Computed values

MVS gives trigonal Y₃Sb₂S (space group P-3m1) a density of electronic states g(E) within roughly 0.2 eV on either side of the Fermi level of 0.265 states/eV per atom. DFT (PBEsol) gives tetragonal Mn₃Co₄Ga(100) (space group I4/mmm) (7.9 Å film) a density of electronic states g(E) within roughly 0.2 eV on either side of the Fermi level of 1.019 states/eV per atom, a spin polarization near the Fermi level of 28.04 % and a largest single-site spin moment (m_max) of 3.252 Bohr magnetons. BLYP gives cubic PtGe₂ (platinum digermanide) (space group Fm-3m) a density of electronic states g(E) within roughly 0.2 eV on either side of the Fermi level of 0.420 states/eV per atom and a mean Fermi velocity ⟨v_F⟩ of 7.549 10⁵ m/s. r2SCAN meta-GGA gives the (11-20) surface of MgLaPt2Al2 (space group P-3m1) (8.8 Å film) a density of electronic states g(E) within roughly 0.2 eV on either side of the Fermi level of 0.589 states/eV per atom. r2SCAN+rVV10 predicts that tetragonal CaNi₄Ge₆(001) (space group I-42m) (8.7 Å film) has a density of electronic states g(E) within roughly 0.2 eV on either side of the Fermi level of 0.405 states/eV per atom. r2SCAN meta-GGA gives the (110) surface of ZrRuCoGa (space group F-43m) (4.3 Å film) a density of electronic states g(E) within roughly 0.2 eV on either side of the Fermi level of 0.753 states/eV per atom. r2SCAN+SOC predicts that hexagonal BaPtZn (space group P6₃/mmc) has a density of electronic states g(E) within roughly 0.2 eV on either side of the Fermi level of 0.432 states/eV per atom. DFT-LDA gives Heusler NbNi₂Ga(110) (space group Fm-3m) (6.3 Å film) a density of electronic states g(E) within roughly 0.2 eV on either side of the Fermi level of 0.971 states/eV per atom.